When an O atom (bonded to 2 Ga and 1 Zn; 3.91 Å from the defect) at an O vacancy holding one H (charge -1; as H on metal; the missing O was bonded to 1 Ga and 3 Zn; nearest metals Ga at 1.7 Å, Zn at 1.8 Å, Zn at 2.1 Å, Ga at 3.7 Å and In at 3.7 Å) in a-InGaZnO4 at a low density of 4.75 g/cm³ is calculated with DFT-r2SCAN (remark: such values missed their lab check; a learned potential made the glass; it may ionize in a larger cell; metals trap two of the electrons, and in HSE06 such forms are almost never as stable as charge +1), the quadrupole coupling C_Q of ¹⁷O is -4.12 MHz and the field-gradient asymmetry η is 0.77.